Computed values

[rev-vdW-DF2] Ir(CH₂CHCH₂)₃ on the (211) surface of iridium: shortest adsorbate-surface Ir-Ir bond length = 2.72 Å, minimum bond length from adsorbed-species carbon to surface iridium = 2.09 Å, minimum bond length from adsorbed-species hydrogen to surface iridium = 1.90 Å, longest C–C bond in the adsorbed species = 1.50 Å, max. Ir-C bond length (adsorbate) = 2.27 Å, C–H bond length in the adsorbate = 1.18 Å